Simulation summary

Ta2RuCoSi2 (R-3m), (11-20) surface, 5.9 Å film / GGA-PBEsol / work function φ: 4.52 eV
intermetallic Mn₂Pd₃Au₆ (100) (C2/m, No. 12), 8.6 Å thick film / optPBE-vdW / work function φ: 5.00 eV
Hf2Ni2Ga, (101) film, about 12 Å thick (on the ordered crystal's own axes), with Fe for the outermost Ni / r²SCAN (remark: doubtful) / work function φ: 3.43 eV
Cu₂RhSe₄ (copper rhodium selenide) (P2/m, No. 10), (001) slab, 11.4 Å thick film / HSE / work function φ: 5.38 eV